- ZrPd2Zn (space group Pmmn): DFT-r2SCAN volume-normalized absorption cross section of a small nanosphere in water (400–700 nm) 14 μm²/μm³, volume-normalized absorption cross section of a small nanosphere in water (700–1350 nm) 5.8 μm²/μm³
- Sc2TlP (space group R-3m): DFT-r2SCAN volume-normalized absorption cross section of a small nanosphere in water (400–700 nm) 15 μm²/μm³, volume-normalized absorption cross section of a small nanosphere in water (700–1350 nm) 6.1 μm²/μm³